Computed values

r2SCAN+rVV10 predicts that the band of the Ge-H stretch of GeH2 bonded to two Si (the lower in wavenumber of 2 such; one mode per cell) at the reacting site before the step Cl* + H* → HCl(g) (with one atom from each of two neighbouring top atoms that aren't dimerised (SiH-Cl and GeH-H); each site atom also has an outer H) on H/Si(001)-(2×1) (fully covered apart from the reacting sites) (2.4 nm² cell) has a vibrational frequency in the harmonic approximation of 2083 cm-1, an anharmonic frequency (Morse estimate) of 2003 cm-1 and an ω_harm (D in place of H) of 1481 cm-1.

r2SCAN+rVV10 gives a gain peak (mostly the Si-O stretch of O bonded to two Si) in the infrared difference spectrum (after less before, reacting groups only, field normal to the surface, 20 cm-1 line width) of the step O-H* + SiH3(NiPr2) → O-SiH3* + HNiPr2 on a-SiO₂ surface at a coverage of 4.1 OH/nm² (1.5 nm² cell) (remark: such values missed their lab check in r2SCAN+rVV10; one small patch, and a learned potential made the glass; the product may have lower forms) a vibrational frequency in the harmonic approximation of 1122 cm-1.